SrRhGa3 [I4mm] was studied in PBEsol, where its frequency of the lowest Γ-point optical mode (negative values denote imaginary frequencies) equals 82.38 1/cm, its e-ph resistivity at 300 K (I ∥ ab) equals 22.98 uOhm cm, its phonon-limited resistivity along the c axis at 300 K equals 37.28 uOhm cm, its λ equals 0.669 and its electron mean free path λ (300 K) equals 4.896 nm.